Calculated properties

Within r²SCAN, S_C at the C core of the basal-plane 90° Shockley partial dislocation in SiC (carborundum) [#186] (4H polytype, Burgers vector 1/3⟨1-100⟩, line along ⟨11-20⟩, glide plane (0001), core structure: glide set, with the single-period reconstruction, one defect per 12.3 Å of line) is found to have a d$_{NN}$(S) at the dislocation core, q = +1 of 2.13 Å, a Löwdin charge on S at the dislocation core in charge state +1 of -0.06 e, a Hirshfeld magnetic moment of S at the dislocation core in charge state +1 of 0.08 μB, a distance from the dislocation core center to the most stable site, q = +1 of 3.5 Å and a percentage excess in Voronoi volume, in the pristine core, at its preferred site in charge state +1 of 3.4 %.

The band of the Si-O stretch of OH bonded to Si (mixed with the motion of the slab's own bonds; 4 modes per cell) at the reacting site before the step Mg-O-H* + HfCl4 → Mg-O-HfCl3* + HCl (earlier: MgCp2 binds at O-H and loses Cp as CpH, then H2O replaces the grafted group's Cp with OH, releasing CpH) on hydroxylated (101) face of α-cristobalite SiO$_2$ with 4.9 OH nm⁻² present as single silanols (1.6 nm² supercell) was studied in GGA-PBEsol (remark: other bonds also changed, which the equation doesn't show), where its mean bond distance of the stretching bonds equals 1.647 Å.

perovskite BaZrO3 with 1 Cd for Ba in 8 formula units (stress-free, space group Pm) was studied in DD-PBE0 on r2SCAN+rVV10 geometries (remark: not checked against measurements), where its computed bandgap equals 4.94 eV.

The reaction La-O + H2 → La-H + H-O of one molecule with one La-O bond in La$_2$O$_3$ in the amorphous state (on average for 3 bonds taken as representative) was studied in rev-vdW-DF2 on r2SCAN+rVV10 geometries (remark: the same calculation in r2SCAN+rVV10 missed its lab check on reaction energies; a learned potential made the glass; the search is unsure in glasses with a metal; many such bonds gave no path; at some sites the attacked bond doesn't fully break; the product is barely a minimum; at some sites it includes a lasting rearrangement of the glass), where its energy of the product minus that of the free molecule plus the empty glass equals 0.71 eV.

Solute Be atoms in TiAl$_3$ (titanium trialuminide) [#139] (rich limits from the elemental reference phases or the onset of spontaneous vacancy formation, neglecting secondary compound phases) was studied in RPBE on r2SCAN geometries (remark: the same calculation in r2SCAN missed its lab check; this route is in doubt), where its activation energy for Al-vacancy-mediated diffusion at equilibrium under Ti-rich conditions, referenced to the most stable site equals 2.78 eV and its activation energy for Al-vacancy-mediated diffusion at equilibrium under Al-rich conditions, referenced to the most stable site equals 3.29 eV.

A single O vacancy at a mixed ⟨c+a⟩ TD in ZnO (zinc monoxide) [#186] (1/3⟨11-23⟩ dislocation on (1-100), line parallel to [0001], energetically preferred core among those found, defect–defect distance along the line 10.4 Å) was studied in dielectric-dependent r2SCAN hybrid on r2SCAN geometries (remark: the same calculation in r2SCAN missed its lab check in Si; may not be converged with the cell's size), where its defect–dislocation binding energy for q = +2, positive for attraction equals 1.96 eV.

An O atom (bonded to 2 Ga; 3.08 Å from the defect) at an O vacancy (charge +2; the missing O was bonded to 2 In, 1 Ga and 1 Zn; nearest metals In at 2.3 Å, Zn at 2.3 Å, In at 2.9 Å, Ga at 2.9 Å and Ga at 3.4 Å) in amorphous In-Ga-Zn-O (In:Ga:Zn = 2:3:1) was studied in LAK on r2SCAN geometries (remark: such values missed their lab check; a learned potential made the glass), where its ¹⁷O QCC (C_Q) equals -5.74 MHz.

Within RPBE, W at the coincidence interface of Ir(111) with TiN(001) (one solute atom per 1.02 nm², matched at 16:11 surface cells, rotated by 4.3°, TiN strained by 3.6% and 0.3%) (remark: not checked against measurements; an idealized interface, with no sites tried inside the TiN) is found to have an E$_{seg}$ at the most favorable segregation site, relative to a substitutional site in bulk Ir (negative if bound) of -0.14 eV.

Within HSE, a Bi substitutional on Al in rhombohedral aluminum fluoride (chemical potentials referenced to the elemental phases) (remark: not checked against measurements) is found to have a formation energy at the VBM for charge state -2 of 25.91 eV.

gaseous Zr(CH2SiMe3)Cl3 (name: trichloro(trimethylsilylmethyl)zirconium) was studied in binary-encounter-Bethe (BEB) theory on G0W0 levels//ωB97X-D3(BJ) (remark: not checked against measurements), where its total electron-impact ionization cross section at 70 eV equals 30.5 Å², its total electron-impact ionization cross section at 100 eV equals 29.2 Å², its total electron-impact ionization cross section at 200 eV equals 22.5 Å², its total electron-impact ionization cross section at 500 eV equals 12.9 Å² and its total electron-impact ionization cross section at 1000 eV equals 7.74 Å².

The boron-nitrogen pair (B$_{Ga}$–N$_{i}$) in GaN (gallium mononitride) (charge -1, Cs symmetry, local vibrational mode: the highest of 10, shared by the defect's N and B) was studied in PBEsol at r2SCAN's lattice, where its ω$_{harm}$ equals 1234 cm^-1.

Within GGA-PBEsol, W$_5$Si$_3$ (pentatungsten trisilicide) [#140] (W$_5$Si$_3$-type phase, stretched in the [110] direction under uniaxial stress conditions) (remark: not checked against measurements; in r2SCAN an instability sets in before the peak) is found to have a critical engineering strain ε$_c$ at peak tensile stress of 15 %.

Within HSE, the scandium-scandium pair (ScHf–ScHf) in monoclinic hafnium(IV) oxide (charge -1, spin 1/2, about C1 symmetry, nucleus: O with 2 Sc at 2.14 to 2.17 Å and 1 Hf at 2.21 Å, with the most spin) (remark: this charge is never the stable one) is found to have a net p-electron spin within the atom's projector augmented-wave sphere of 0.680 electrons.

Within HSE, the chlorine-silicon pair (ClO–SiAl) in alpha-aluminum(III) oxide (lowest-energy configuration for each charge state) (remark: not checked against measurements) is found to have a lowest principal elastic dipole moment at charge 0 (positive sign: defect expands the lattice) of 22.5 eV, an intermediate principal elastic dipole component, charge 0 (sign convention: positive = expansive) of 30.1 eV and an elastic dipole tensor, max. principal value (q = 0, > 0 for expansion) of 39.4 eV.

Within a mean-field microkinetic model on RPBE//rev-vdW-DF2 (worse than guessing on published processes), the NiCl$_2$/H$_2$ thermal ALD process for Ni on Ni(111) (doses: 10 Pa for 2 s then 100 Pa for 10 s, with 5 s purges) (remark: this model missed its lab check; growth may be false or begin too cold, as the functionals may put it too far downhill; self-limited growth) is found to have a net number of Ni atoms deposited per unit area per cycle at 100 °C of 0.70 atoms/nm², a net number of Ni atoms deposited per unit area per cycle at 200 °C of 2.3 atoms/nm², a net number of Ni atoms deposited per unit area per cycle at 300 °C of 2.4 atoms/nm² and a net number of Ni atoms deposited per unit area per cycle at 400 °C of 1.8 atoms/nm².

Within TASK on r2SCAN+rVV10 geometries, 2H-MoTe2 (P63/mmc) with Re on 2% of the Mo sites (2.6×10²⁰ cm⁻³) (bulk layered crystal, periodic array of neutral dopants, at the undoped r2SCAN+rVV10 lattice, site symmetry mm2, no spin-orbit coupling) (remark: not checked against measurements; another form is close in energy, and other methods may prefer it) is found to have an E$_V$(doped) − E$_V$(undoped) with the host cores aligned of -0.011 eV, an unfolded weight at the valence band edge E$_v$ of 99 %, an atom-projected weight of Re at the valence band edge E$_V$ of 2.3 %, a valence-band-edge spin splitting ΔE$_v$ (minority − majority) of 0.016 eV, a CBM energy of the doped crystal relative to the pristine CBM, after alignment at the host cores of -0.007 eV and a fraction of spectral weight preserved at the conduction band edge of 93 %.